Simulation summary

At the LAK on r²SCAN geometries level, an O atom (bonded to 3 In and 1 Zn; 2.96 Å from the defect) at interstitial H (charge +1; as a hydroxyl; nearest metals Zn at 2.3 Å, Ga at 2.5 Å, In at 2.6 Å, In at 3.4 Å and In at 3.4 Å) in amorphous InGaZnO_x (In/Ga/Zn molar ratio 4/1/1) (remark: such values missed their lab check; a learned potential made the glass; includes a lasting rearrangement of the glass) shows an electric quadrupole coupling constant C_Q of the O-17 nucleus of 3.15 MHz.